First-principles data

[DFT-r2SCAN] LiAuS [#70], cadmium substitutional on lithium, on 1 of 8 sublattice sites: substitution energy = 2.79 eV